When tetraiodosilane in Pa-3 is calculated with diffusion Monte Carlo on cohesion (with LDA's fixed nodes, against r2SCAN), the correction by diffusion Monte Carlo to the cohesive energy is 0.06 eV per atom. When Pd5 Te4 in P-3m1 is calculated with r2SCAN+rVV10, the magnetic moment is 0.00 μB per atom. When Be2 H6 Mg1 in C2/c is calculated with r2SCANh, the volume is 8.7 Å³ per atom. When Al2 Mn1 in C2/c (double counting: fixed, bands: r2scan, kelvin: 600) is calculated with r2SCAN+DMFT at 600 K with a fixed double counting, paramagnetic, the paramagnet's gap by DMFT is 0.0 eV and the largest instantaneous local moment along one axis by DMFT is 2.37 μB. When BaIr2O5 in R-3m is calculated with r²SCAN, the volume is 12.7 Å³ per atom. We ran r2SCAN+rVV10 on the (20-1) surface of Tc2OBr2Cl4 in C2/m and found that its surface energy is 0.16 J/m². When Hf1 N1 Sc2 in C2221 is calculated with r²SCAN (remark: the magnetic order is undecided), the largest atomic moment is 0.17 μB, the magnetisation is 0.25 T, the size of the spin polarisation at Fermi level is 21 % and the lead of parallel spins over the best other order is 1 meV per magnetic atom. We ran r²SCAN on Ge1 Hf2 N4 in P4122 and found that its density is 9.48 g/cm³, its energy above competing phases is 196 meV/atom and its cohesive energy is 6.22 eV/atom. When K2 Te2 Zn1 in Ibam is calculated with r2SCAN+rVV10, the formation energy is -1.03 eV per atom. We ran r2SCAN+U+rVV10 on Ni1 O6 Sb1 Sc2 in P63/m and found that its volume is 11.8 Å³ per atom. We ran HSE on Mo2 Ni1 O6 in P42/mnm and found that its calculated band gap is 2.13 eV. When Ca1 Fe2 O3 in Pmmn is calculated with r2SCAN+U, the volume is 13.5 Å³ per atom.